Simulation summary

Formula, Symmetry, Case, Functional, Result
SNF3, Pnma, at 4 GPa, LDA, volume per atom 11.2 Å³/atom
LiMgSc8Au2Zn4, No. 10, -, PBEsol, electronic density of states near the Fermi level (within about 0.4 eV) 0.904 states/eV per atom
W2MoS4Te2, No. 8, -1% uniaxial strain along [010], r²SCAN+D3(BJ), volume per atom 20.3 Å³/atom
In6P3AsSb2, P3m1, "+2% uniaxial strain along [0001], other dimensions held", HSE06, computed bandgap energy 0.00 eV